Calculated properties

uncovered (111) face of Y2O3 in its bixbyite form, surface Y atom (bonded to 5 O; 0.8 Å below the surface's top heavy atom; one of 12 alike) by HSE06 ΔSCF on r2SCAN+rVV10 geometries (remark: its lab check passed, but had no case like this; less sure for a transition metal in a compound) -> ΔE_B(Y 3d5/2) relative to the substrate line 0.05 eV